Computed values

- Cd$_2$Ge$_2$PBi$_3$ (space group C2): r2SCAN (remark: doubtful: it includes the strain energy of another functional's geometry) ΔH$_f$ 0.08 eV per atom
- BaSr2Y3Ag3In3 (space group Imm2): HSE06 (remark: doubtful: it includes the strain energy of another functional's geometry) ΔH$_f$ -0.31 eV per atom
- Rb$_{10}$CuAuO$_4$Te$_2$ (space group I4/mmm): r2SCAN ΔH$_f$ -1.20 eV per atom
- Cu4Ni (space group I4/m): PBEsol ΔH$_f$ 0.01 eV per atom
- ordered LiMg$_{1.5}$Cd$_{0.5}$ScTe$_4$ (space group C2): PBEsol ΔH$_f$ -0.83 eV per atom
- AlGeTe$_3$ (space group Cmc2$_1$): HSE06 (remark: doubtful: it includes the strain energy of another functional's geometry) ΔH$_f$ -0.23 eV per atom
- CsRb$_3$RhO$_4$ (space group Cm): MACE-MPA-0 (machine-learned potential) ΔH$_f$ -1.21 eV per atom
- SnGe (space group P63/mmc): PBEsol ΔH$_f$ 0.03 eV per atom
- PtSe$_2$ (space group R-3m), atomically thin sheet, 1 monolayer: HSE06 (remark: doubtful: it includes the strain energy of another functional's geometry) ΔH$_f$ -0.50 eV per atom
- Co$_3$PtAl$_4$ (space group Im-3m): PBEsol ΔH$_f$ -0.67 eV per atom
- WMoSSe3 (space group Pm), sheet, 1 layer: PET-MAD-S 1.6+D3(BJ) (machine-learned potential) ΔH$_f$ -0.69 eV per atom
- Y$_4$ScAu$_5$ (space group P4/mmm): PBEsol ΔH$_f$ -0.85 eV per atom
- Ir$_5$Co$_4$ (space group I4/mmm): r2SCAN (remark: not the ground state) ΔH$_f$ 0.08 eV per atom
- SnZnTe2 (space group P63mc): r2SCAN (remark: doubtful: it includes the strain energy of another functional's geometry) ΔH$_f$ -0.31 eV per atom
- AgPdAu$_2$Sn$_{16}$ (space group P2): LDA (remark: doubtful: it includes the strain energy of another functional's geometry) ΔH$_f$ -0.11 eV per atom
- Cs2CaZn2SeS3 (space group Cm): PBEsol ΔH$_f$ -1.28 eV per atom
- LaCu$_3$ (space group P6$_3$/mmc): PET-OMat-S (machine-learned potential) ΔH$_f$ -0.13 eV per atom
- SnSi$_4$C$_3$Ge$_2$ (space group Imm2), atomically thin sheet, 1 monolayer: LDA (remark: doubtful: it includes the strain energy of another functional's geometry) ΔH$_f$ 0.26 eV per atom
- In4Ag3AuAs8 (space group P-1): PBEsol ΔH$_f$ -0.01 eV per atom
- ordered Hf$_{0.75}$Ti$_{0.25}$As (space group P3m1): PET-OMat-S (machine-learned potential) ΔH$_f$ -0.96 eV per atom
- Au$_2$Bi$_2$O$_2$SeS (space group Imma): PBEsol ΔH$_f$ -0.66 eV per atom
- Rh4Cu3NiAl4 (space group Amm2): vdW-DF (remark: doubtful: it includes the strain energy of another functional's geometry) ΔH$_f$ -0.27 eV per atom
- K$_2$AgAuS$_2$ (space group C2/m): LAK (remark: doubtful: it includes the strain energy of another functional's geometry) ΔH$_f$ -0.94 eV per atom
- ordered W$_{0.2}$Mo$_{0.8}$Ge$_2$ (space group Fmmm): SevenNet-l3i5 (machine-learned potential) ΔH$_f$ -0.13 eV per atom